| compound | symmetry | case | functional | remark | log10 of the solubility in Cl atoms per host atom (100 °C) | log10 of the solubility in Cl atoms per host atom (400 °C) | log10 of the solubility in Cl atoms per host atom (800 °C) |
|---|---|---|---|---|---|---|---|
| TaC | Fm-3m | interstitial Cl atom (Clᵢ), Cl on the C site with the host atom pushed off it, p(HCl) = p(H₂) = 1 bar, assuming no compound formation | r²SCAN+rVV10 on rescaled r²SCAN geometries | not checked against measurements; the small cell strains the interstitial, raising its energy | -125.9 | -71.8 | -46.6 |
| W | Im-3m | Cl bound to a monovacancy, vacancies in thermal equilibrium, HCl and H₂ partial pressures of 1 bar each, neglecting compound formation | r2SCAN | not checked against measurements | -78.2 | -45.1 | -29.7 |
| OsAl | Pm-3m | interstitial Cl, under 1 bar each of HCl and H2, if no compound forms | PBEsol on rescaled r²SCAN geometries | not checked against measurements | -94.4 | -54.7 | -36.2 |
| RuSi | Pm-3m | interstitial Cl atom (Clᵢ), p(HCl) = p(H₂) = 1 bar, assuming no compound formation | PBEsol on rescaled r²SCAN geometries | not checked against measurements; the small cell strains the interstitial, raising its energy | -132.0 | -75.4 | -49.1 |